MgTiZnIn (Pmmm) / r2SCAN meta-GGA / average Bader charge of Mg: 1.51 e / average Bader charge of Ti: 0.86 e / average Bader charge of Zn: -1.06 e / average Bader charge of In: -1.31 e
monoclinic Zr₂PdGa₃ (#8) / r2SCAN meta-GGA / average Bader charge of Zr: 1.45 e / average Bader charge of Pd: -1.25 e / average Bader charge of Ga: -0.55 e
InTc3O12 (R3c) / r2SCAN meta-GGA / average Bader charge of In: 2.14 e / average Bader charge of Tc: 2.63 e / average Bader charge of O: -0.84 e
Ta2Se3 (C2/m) / r2SCAN meta-GGA / average Bader charge of Ta: 1.37 e / average Bader charge of Se: -0.92 e